## trigonal chromium niobium titanium nitride (Cr3NbTi2N6) [P3m1, #156], V(N)[0] (site 6 of 6), 48-atom cell
PBEsol+DMFT results
largest lasting magnetic moment of any d shell in the paramagnetic regime: 2.685 μB
largest instantaneous d-shell moment m_inst: 2.950 μB

## trigonal Ru2Co intermetallic [P-3m1, #164]
PBEsol+DMFT results
largest lasting magnetic moment of any d shell in the paramagnetic regime: 0.566 μB
largest instantaneous d-shell moment m_inst: 1.615 μB

## orthorhombic Ti3NbMn4 intermetallic [Pmmm, #47], Cd(Mn) (next to 4 Nb and 4 Ti), 25% Cd
PBEsol+DMFT results
largest lasting magnetic moment of any d shell in the paramagnetic regime: 0.427 μB
largest instantaneous d-shell moment m_inst: 1.992 μB

## tetragonal Mn2Pt3Ni5 intermetallic [P4/mmm, #123], Pd(Ni) (site 2 of 3), 20% Pd
PBEsol+DMFT results
largest lasting magnetic moment of any d shell in the paramagnetic regime: 3.668 μB
largest instantaneous d-shell moment m_inst: 3.800 μB

## orthorhombic hafnium iron boride (HfFe5B2) [Immm, #71]
PBEsol+DMFT results
largest lasting magnetic moment of any d shell in the paramagnetic regime: 1.475 μB
largest instantaneous d-shell moment m_inst: 2.172 μB

## tetragonal V3Al intermetallic [P4/mmm, #123], (110) slab, 4.3 Å film
PBEsol+DMFT results
largest lasting magnetic moment of any d shell in the paramagnetic regime: 0.497 μB
largest instantaneous d-shell moment m_inst: 2.013 μB
mass enhancement factor: 1.487

## monoclinic Zr4VCN4 [Cm, #8], Sn(Zr) (site 4 of 4), 1 in 12
PBEsol+DMFT results
largest lasting magnetic moment of any d shell in the paramagnetic regime: 0.415 μB
largest instantaneous d-shell moment m_inst: 1.856 μB

## La2Rh2Zn [C2/c]
PBEsol+DMFT results
largest lasting magnetic moment of any d shell in the paramagnetic regime: 0.031 μB
largest instantaneous d-shell moment m_inst: 1.167 μB
mass enhancement factor: 1.039